{"formula": "ZnGePAs", "sg": "R3m, No. 160", "case": "neutral Zn-site vacancy, pure-element reservoirs, 28-atom supercell", "xc": "SevenNet-0 (machine-learned potential)", "ΔEf [eV]": 2.20}
{"formula": "nickel monoaluminide (101̄1)", "sg": "P6/mmm, No. 191", "case": "7.6 Å thin film", "xc": "EAM (force field)", "specific surface energy [J/m^2]": 1.63}